DFT results

formula; symmetry; method; result
Li2CoH4; I4/mmm; linear response in PBEsol; electron-phonon coupling parameter λel-ph 0.07
Sc16O21; P-1; r2SCAN; "mass density 3.94 g/cm3; E_hull (compound itself excluded from the hull) 98 meV per atom; cohesive energy 6.91 eV per atom; electronic DOS g(EF) 0.16 per eV per atom"
Li7F; P4/nmm; r2SCAN+rVV10; net spin moment 0.00 Bohr magnetons per atom
Ti2NiB2H; Cmmm; PBE; net spin moment 0.00 Bohr magnetons per atom
RbAgSe; Pnma; r2SCAN+rVV10; "lowest Γ-point optical vibrational wavenumber 15 cm-1; highest Γ-point phonon frequency including LO–TO splitting 262 cm-1"
Cd5Zr2Se4Cl10; P2; r2SCAN+rVV10; "effective electron mass mn* in the direction of lowest mass 0.18 m0; electron density-of-states effective mass 0.39 m0; energy separation to the next conduction band at the CBM 0.60 eV; smallest splitting between the lowest and next conduction bands near the conduction band minimum 0.51 eV; magnitude of the exchange splitting of the conduction band edge 0.00 eV; mh* along the lightest direction 0.33 m0"
NbTe4I; C2/c; r2SCAN+D4; "electron density-of-states effective mass 2.29 m0; smallest splitting between the lowest and next conduction bands near the conduction band minimum 0.57 eV; effective electron mass mn* in the direction of lowest mass 0.36 m0; electron effective mass in the heaviest direction 2.26 m0; energy separation to the next conduction band at the CBM 1.19 eV; DOS effective mass md* for holes 1.12 m0"
α-bismuth trifluoride; -; r2SCAN; CBM effective mass 0.58 m0
LaRhIn; P-62m; isotropic Eliashberg theory in r2SCAN; Tc (iso. Eliashberg, r2SCAN) 3.4 K
Sc2InH2; I4/mmm; phonons alone in PBEsol, at 300 K; electronic mean free path ℓ at T = 300 K 10.1 nm
ScGaO3; R3c; r2SCAN; "mass density 5.10 g/cm3; E_hull (compound itself excluded from the hull) 57 meV per atom; cohesive energy 5.99 eV per atom"
1T-tantalum carbosulfide; -; linear response in PBEsol; electron-phonon coupling parameter λel-ph 0.49